Calculated properties

[r2SCAN meta-GGA] Sc in place of Ga at the interface of InAs on GaSb(001), 1.33×10¹⁴ per cm²: impurity segregation energy (interface minus bulk GaSb) = -0.08 eV, shift in band alignment of InAs with respect to GaSb = -0.03 eV
[HSE06 hybrid DFT] Cd-for-Al or Cd-for-Ga substitution at the heterointerface of Al0.25Ga0.75As on (001)-oriented GaAs, at a coverage of 1.56 × 10¹⁴ atoms cm⁻²: impurity segregation energy (interface minus bulk GaAs) = 0.01 eV, impurity segregation energy (interface minus bulk Al0.25Ga0.75As) = -0.02 eV, E(dopant in Al0.25Ga0.75As) − E(dopant in GaAs) = 0.03 eV
[r2SCAN meta-GGA] NiSi2(110) contact to Si(110) with arsenic substituted for silicon at the interface, at a coverage of 1.59 × 10¹⁴ atoms cm⁻² (remark: a nearly equal site gives another shift; an idealized interface; this method failed its lab check): E(impurity at interface) − E(impurity in bulk Si) = -0.52 eV, impurity segregation energy (interface minus bulk NiSi2) = -0.87 eV, relative solute energy in bulk NiSi2 (solute in bulk Si taken as zero) = 0.35 eV, ΔΦBn (doped − undoped) = -0.25 eV
[r2SCAN meta-GGA] Pb in place of Ge or Si at the interface of Ge on Si(110), 0.8×10¹⁴ per cm²: E(impurity at interface) − E(impurity in bulk Si) = 0.00 eV, E(impurity at interface) − E(impurity in bulk Ge) = -0.02 eV, change in band offsets (germanium relative to silicon) = -0.01 eV